Q: What does PBEsol0 give for Cd2TeSe in P-4m2?
A: The calculated band gap is 1.8 eV.